Calculated properties

Zr$_4$Co$_7$Ge$_6$ [Im$\bar{3}$m], neutral V$_{\mathrm{Ge}}$, 34-atom cell, from the pure elements by PET-OMat-S (machine-learned potential) → defect formation energy 2.7 eV
In$_2$GaAs$_3$ [P2$_1$], neutral Ga$_{\mathrm{In}}$ (site 2 of 2), 24-atom cell, from the pure elements by DFT-LDA (remark: doubtful: it includes the strain energy of another functional's geometry) → defect formation energy -0.1 eV
Pd$_3$AgS$_4$ [P4$_2$/m], neutral V$_{\mathrm{Pd}}$ (site 2 of 2), 32-atom cell, from the pure elements by GGA-PBEsol → defect formation energy 2.1 eV
Mn$_2$CoGe [P4/mmm], neutral V$_{\mathrm{Co}}$, 32-atom cell, from the pure elements by PET-OMat-S (machine-learned potential) → defect formation energy 1.3 eV
ordered Hf$_{0.8}$Zr$_{0.2}$S$_{1.8}$Se$_{0.2}$ [P3m1], neutral S$_{\mathrm{i}}$, 45-atom cell, from the pure elements by rVV10 → defect formation energy 1.1 eV
CrMnCoSi [F$\bar{4}$3m], neutral Cr$_{\mathrm{Co}}$, 32-atom cell, from the pure elements by r2SCAN+rVV10 (remark: doubtful: the run may have ended in a false, metastable or unconverged electronic or spin state) → defect formation energy 0.2 eV
TaNb$_2$MoS$_8$ [P$\bar{6}$m2], neutral Nb$_{\mathrm{i}}$, 48-atom cell, from the pure elements by HSE06+D3(BJ) (remark: doubtful: it includes the strain energy of another functional's geometry) → defect formation energy -2.8 eV
Na$_2$SrO$_2$ [P$\bar{3}$m1], neutral V$_{\mathrm{Sr}}$, 45-atom cell, from the pure elements by optPBE-vdW (remark: doubtful: it includes the strain energy of another functional's geometry) → defect formation energy 7.4 eV